Compound	System	Theory	Remark	Result
bilayer of boron phosphide on WSSe (Se-W-S from the bottom) in AbA Bc stacking	stacking notation starts at the bottom, capitals mark anions, common in-plane lattice imposed on the layers	optB86b-vdW	not checked against measurements; sensitive to the choice of valence shells	distance from the top atomic plane of the lower layer to the bottom atomic plane of the upper layer 3.284 angstrom
substitutional Ni on Ru sites at the RuAl(110)/O-terminated α-quartz SiO2(0001) coincidence interface	substituting on the most compressed Ru site, one solute atom per 1.26 nm², matched at 10:6 surface cells, rotated by 0°, SiO2 strained by 1.1% and -1%	r2SCAN meta-GGA	not checked against measurements; an idealized interface, with no sites tried inside the SiO2; the partner has distorted; the host has moments that may be an artifact; the interface was relaxed in a higher electronic state	energy change on moving the solute from a substitutional site in bulk RuAl to the segregation site 0.05 eV
Pbcn-phase HfO2 with La and Nb substituting 6.25% and 6.25% of the cations, respectively	epitaxially strained to the (001) plane of the polar phase at 0% biaxial strain, in its own lowest-energy orientation, single Hf28La2Nb2O64 SQS	r2SCAN+rVV10	-	mean net Bader charge of La 2.18 e; mean net Bader charge of Hf 2.74 e; mean net Bader charge of Nb 2.89 e; mean net Bader charge of O -1.36 e
amorphous InGaZnO_x (In/Ga/Zn molar ratio 3/2/1)	O atom (bonded to 1 In, 1 Ga and 1 Zn; to 1 In, 1 Ga and 2 Zn without the defect; 2.74 Å from the defect) at an O vacancy (charge +2; the missing O was bonded to 3 In; nearest metals In at 2.0 Å, In at 2.3 Å, In at 2.4 Å, Ga at 3.1 Å and Ga at 3.4 Å)	r2SCAN meta-GGA	such values missed their lab check; a learned potential made the glass	¹⁷O QCC (C_Q) 5.16 MHz; electric-field-gradient (EFG) asymmetry η 0.62
NH2NH on Ru(10-15) precovered with C6H10 (2,3-dimethylbutadiene) at 1.2 per nm²	1.69 nm² cell, dmbd: 2,3-dimethylbutadiene	r2SCAN+rVV10//rev-vdW-DF2	the same calculation in rev-vdW-DF2 missed its lab check on clean surfaces; the clean surface was searched harder than the layer; the clean surface's cell may differ in width	change in adsorption energy relative to the clean surface (positive = weaker binding) 0.21 eV
Al0.25Ga0.75N coherently grown on (0001)-oriented GaN	N vacancy (charge +1; 4.1 Å into the Al0.25Ga0.75N from the interface at the N face (000-1) of GaN; nearest its centre are Ga at 2.0 Å, Ga at 2.0 Å and Ga at 2.0 Å) in a stack	PBEsol on HSE06 geometries	atoms' shifts narrowly missed their lab check; one small model of the interface; the alloy is an ordered stand-in	defect-induced initial-state Ga 2p binding-energy shift averaged over 3 atoms 2.0 Å from the defect center 0.89 eV; initial-state Al 2p XPS shift produced by the defect at a single atomic site 2.0 Å from its center 1.06 eV; defect-induced initial-state N 1s binding-energy shift averaged over 5 atoms 3.1 Å from the defect center 0.50 eV; mean initial-state N 1s core-level shift (CLS) in binding energy due to the defect for 4 atoms at 3.2 Å from its centre (lower in value of 2 inequivalent sets there) 0.48 eV; defect-induced initial-state N 1s binding-energy shift for one atom 3.2 Å from the defect center (higher-valued of 2 site types at that distance) 0.55 eV; initial-state Ga 2p XPS shift produced by the defect at a single atomic site 3.2 Å from its center 0.37 eV
unpassivated silicon (100) in the p(2×2) tilted-dimer structure	surface Si atom (bonded to 3 Si, and to N of the adsorbate; 0.3 Å below the adsorbate-free surface's top heavy atom; one of 2 alike) beside intact adsorbed SiH2(NEt2)2, adsorbed at an areal density of 0.42/nm²	PBEsol ΔSCF on r2SCAN+rVV10 geometries	its lab check passed, but had no case like this; partly dissociated, with a bond stretched by over 18%; at best metastable, as a reacted form is lower	binding energy Eb of the silicon 2p3/2 level with respect to the vacuum level of the surface without adsorbates (calibrated to one measured line) 104.77 eV; silicon 2p3/2 core-electron binding energy shift (ΔCEBE) from the same level in the substrate 0.43 eV
the gas-phase ligand exchange SiBr4 + SiCl4 → SiBr3Cl + SiBrCl3	-	transition-state theory with Eckart tunneling on PBE0-D3(BJ)//ωB97X-D3(BJ)	not checked against measurements	log10(k∞/cm³ molecule⁻¹ s⁻¹) at 100 °C -42.7; log10(k∞/cm³ molecule⁻¹ s⁻¹) at 200 °C -36.8; log10(k∞/cm³ molecule⁻¹ s⁻¹) at 300 °C -32.9; log10(k∞/cm³ molecule⁻¹ s⁻¹) at 400 °C -30.1